Computed values

Mg<sub>6</sub>SeTe<sub>5</sub> (P-3m1) by PET-MAD-S 1.6 (machine-learned potential) -> volume 25 Å³/atom
ordered In<sub>0.5</sub>Ga<sub>0.5</sub>S<sub>0.5</sub>Se<sub>0.5</sub> (P-6m2) by PBE+D3 -> theoretical smallest direct gap 0.604 eV
Ti<sub>2</sub>ScRbO<sub>6</sub> (I-42m), under an applied pressure of 5 GPa by r²SCAN -> volume 11 Å³/atom
ordered Mn<sub>3</sub>Al<sub>0.5</sub>Ga<sub>0.5</sub>C (Fm-3m), uniaxial strain ε = +1.6% along [111] by GGA-PBE (remark: doubtful) -> density of states within about 0.2 eV of the Fermi level 0.738 states/eV per atom